Zr3RhPd2 [Cmmm]
functional: r²SCAN
unscreened plasma energy of free electrons: 5.02 eV
least unscreened plasma energy over polarisations: 3.88 eV
lowest plasmon: 11.63 eV
plasmonic quality −ε1/ε2 at 633 nm: 0.63
sunlight absorbed by an opaque piece: 36 %
daylight through a 10 nm film: 39 %

Nd2Cu2O5 [#55]
functional: HSE
remark: 4f levels left out
theoretical band gap: 3.21 eV

MnPaTeS2 [#11]
functional: r2SCAN shifted to the HSE06 gap
refractive index at 589 nm (along b): 3.40
refractive index at 589 nm (at 32° from c): 3.42
refractive index at 589 nm (at 11° from a): 3.82

In3UI2Cl6 [#12]
functional: r2SCAN+U
energy above hull: 102 meV/atom
density: 4.25 g/cm³

AlV2O4 [#141]
functional: r2SCAN+U
mean Bader basin volume (Al): 3.6 Å³
mean Bader basin volume (V): 8.3 Å³
mean Bader basin volume (O): 12.6 Å³

LiFeCr4O8 [#216]
functional: r2SCAN+U
effective density of valence states at 300 K: 2.2e+20 per cm³
distance to the next valence band of its spin: 0.21 eV
distance to the valence top of the other spin: 0.33 eV

SrCaSi2P4 [#82]
functional: r²SCAN
theoretical least direct gap slope with log volume: 6.04 eV
hydrostatic bulk modulus: 52.5 GPa

Sr4Ag2In [#166]
functional: r²SCAN
mean interband ε2 from 800 to 2500 nm: 35

Sr4YbF10 [#139]
functional: r²SCAN
permittivity at 633 nm (ε1): 2.1
permittivity at 633 nm (ε2): 0.60

ThRhSb [F-43m]
functional: r2SCAN+rVV10
bulk over shear modulus: 2.57
longitudinal sound speed: 4.30 km/s
transverse sound speed: 2.18 km/s
mean sound speed: 2.44 km/s
Debye temperature: 249 K
minimum lattice thermal conductivity: 0.57 W/(m K)

Rb3Ag2Br7 [#139]
functional: r2SCAN+rVV10
interband ε2 (0.5 eV): 6.3
interband ε2 (0.75 eV): 7.4
interband ε2 (1 eV): 6.9
interband ε2 (1.25 eV): 5.8
interband ε2 (1.5 eV): 2.1
interband ε2 (2 eV): 0.89

Ca4Pd3Ag [#123]
functional: r²SCAN
mean Bader charge (Ca): 1.34 e
mean Bader charge (Pd): -1.43 e
mean Bader charge (Ag): -1.06 e